Calculations on As1 Ga4 In2 N4 Sb1 in C2, #5 with BEEF-vdW (remark: doubtful: the cell and its end members may not have kept one structure) yield an E_mix (ref. InGa2N2As and InGa2N2Sb, both Imm2) of -1.093 meV per atom.